crystal & case & theory & remark & result \\
\hline
Si(OH)₂(CH₃)(OSiH₃) + HCl reaction yielding SiCl(OH)₂(CH₃) + SiH₃(OH) in water & 1 M undissociated species in pure water, implicit solvent only & LC-ωPBE-D3(BJ)/SMD//B3LYP-D4 & checked against only a few measurements & Gibbs energy of reaction at 25 °C 8.3 kJ/mol \\
aqueous reaction H2O + H8O13Si8 (SMILES O[Si]12O[SiH]3O[SiH]4O[SiH]5O[SiH](O3)O[SiH](O[SiH](O5)O[SiH](O4)O1)O2) → H10O14Si8 (SMILES O[SiH]1O[SiH]2O[SiH]3O[SiH](O1)O[SiH]1O[SiH](O3)O[SiH](O2)O[Si](O)(O)O1) & 1 M undissociated species in pure water, implicit solvent only & LC-ωPBE-D3(BJ)/SMD//B3LYP-D4 & checked against only a few measurements & Gibbs energy of reaction at 25 °C 25.1 kJ/mol \\
the aqueous reaction H2O + GeH(GeH3)(SiH3)2 → GeH(OH)(GeH3)(SiH3) + SiH4 & undissociated molecules at 1 mol/L in pure water, no explicit solvent & DLPNO-CCSD(T)/CBS//B3LYP-D4 plus ωB97M-V/SMD solvation & checked against only a few measurements & Gibbs energy of reaction at 25 °C 11.7 kJ/mol \\
CH₃C(O)OOH + SiH(OH)₂(SiH₃) reaction yielding CH₃COOH + SiH(OH)₂(OSiH₃) in water & 1 M undissociated species in pure water, implicit solvent only & PBE0-D3(BJ)/SMD//B3LYP-D4 & checked against only a few measurements & Gibbs energy of reaction at 25 °C -524.3 kJ/mol \\
the aqueous reaction H2O + GaCl2(NH2)(H2O) → NH3 + GaCl2(OH)(H2O) & undissociated molecules at 1 mol/L in pure water, no explicit solvent & ωB97M-V/SMD//B3LYP-D4 & checked against only a few measurements & Gibbs energy of reaction at 25 °C 48.6 kJ/mol; electronic energy of reaction 62.2 kJ/mol \\
H₂O + GeH(OH)(SiH₃)₂ reaction yielding GeH(OH)₂(SiH₃) + SiH₄ in water & 1 M undissociated species in pure water, implicit solvent only & ωB97M-V/C-PCM//B3LYP-D4 & checked against only a few measurements & Gibbs energy of reaction at 25 °C -34.2 kJ/mol \\
the aqueous reaction H2O2 + Ti(OH)3(OTi(OH)3) → Ti(OH)3(OOH) + Ti(OH)4 & undissociated molecules at 1 mol/L in pure water, no explicit solvent & ωB97M-V/C-PCM//B3LYP-D4 & checked against only a few measurements & Gibbs energy of reaction at 25 °C 8.1 kJ/mol \\
NH₂OH + SiF₂(OH)(OSiH₃) reaction yielding SiF₂(OH)(ONH₂) + SiH₃(OH) in water & 1 M undissociated species in pure water, implicit solvent only & PBE0-D3(BJ)/SMD//B3LYP-D4 & checked against only a few measurements & Gibbs energy of reaction at 25 °C 22.2 kJ/mol \\
H₂O₂ + Si(GeH₃)₃(SiH₂OH) reaction yielding H₂O + Si(GeH₃)₃(OSiH₂OH) in water & 1 M undissociated species in pure water, implicit solvent only & PBE0-D3(BJ)/SMD//B3LYP-D4 & checked against only a few measurements & Gibbs energy of reaction at 25 °C -476.1 kJ/mol \\
aqueous NH₂OH + Ta(O)(OH)₂(OTa(O)(OH)₂) reaction that gives Ta(O)(OH)₂(ONH₂) + Ta(O)(OH)₃ & 1 M undissociated species in pure water, implicit solvent only & ωB97M-V/C-PCM//B3LYP-D4 & checked against only a few measurements & Gibbs energy of reaction at 25 °C -15.5 kJ/mol \\
aqueous-phase reaction between Si(NH₂)₂(OSiH₃)(NHSiH₃) and H₃PO₄ giving Si(NH₂)₂(OSiH₃)(OP(O)(OH)₂) and SiH₃(NH₂) & 1 M undissociated species in pure water, implicit solvent only & PBE0-D3(BJ)/SMD//B3LYP-D4 & checked against only a few measurements & Gibbs energy of reaction at 25 °C -58.7 kJ/mol \\
H₂O + GeH₂(SiH₃)₂ reaction yielding H₂ + GeH(OH)(SiH₃)₂ in water & 1 M undissociated species in pure water, implicit solvent only & LC-ωPBE-D3(BJ)/SMD//B3LYP-D4 & checked against only a few measurements & Gibbs energy of reaction at 25 °C 15.7 kJ/mol \\
aqueous H₂O₂ + Zr(OH)₃(OZr(OH)₃) reaction that gives Zr(OH)₃(OOH) + Zr(OH)₄ & 1 M undissociated species in pure water, implicit solvent only & PBE0-D3(BJ)/SMD//B3LYP-D4 & checked against only a few measurements & Gibbs energy of reaction at 25 °C 6.0 kJ/mol \\
the aqueous reaction H2O2 + Zn(OH)(OIn(OH)2(H2O))(H2O)2 → In(OH)2(OOH)(H2O) + Zn(OH)2(H2O)2 & undissociated molecules at 1 mol/L in pure water, no explicit solvent & ωB97M-V/SMD//B3LYP-D4 & checked against only a few measurements & Gibbs energy of reaction at 25 °C 71.1 kJ/mol; electronic energy of reaction 94.7 kJ/mol \\
aqueous H₂O₂ + Ta(O)(OH)₂(OTa(O)(OH)₂) reaction that gives Ta(O)(OH)₃ + Ta(O)(OH)₂(OOH) & 1 M undissociated species in pure water, implicit solvent only & ωB97M-V/C-PCM//B3LYP-D4 & checked against only a few measurements & Gibbs energy of reaction at 25 °C 22.7 kJ/mol \\
NH₂OH + Si(NH₂)₄ reaction yielding NH₃ + Si(NH₂)₃(ONH₂) in water & 1 M undissociated species in pure water, implicit solvent only & r²SCAN-D4/SMD//B3LYP-D4 & checked against only a few measurements & Gibbs energy of reaction at 25 °C -40.8 kJ/mol \\